DFT results

According to ωB97M-V/SMD//B3LYP-D4 with no outer waters, the aqueous [Ga(C6H5N3)2(H2O)4]³⁺ ion (octahedral, singlet, ligand bound by 2 ring N, protonated at ring N ×2; ligand, in any protonation state: benzotriazole) has a Wiberg bond order between gallium and the coordinated ring nitrogen of 0.46 and a Wiberg bond index for Ga–O(aqua) of 0.39.